1. Ca6N2Te3 in R-3c: r²SCAN+rVV10 net magnetic moment μ 0.0 μB/atom
2. KAuBiBr in P-3m1: DFT-r2SCAN (remark: without spin-orbit coupling) calculated bandgap 0.0 eV
3. Ca6Pb2ON in Fm-3m, (110) surface: DFT-r2SCAN electron work function 2.8 eV
4. YZrN2 in R-3m: DFT-r2SCAN mass density 6.57 g/cm3, cohesion energy 6.82 eV per atom, density of states at the Fermi energy 0.233 per eV per atom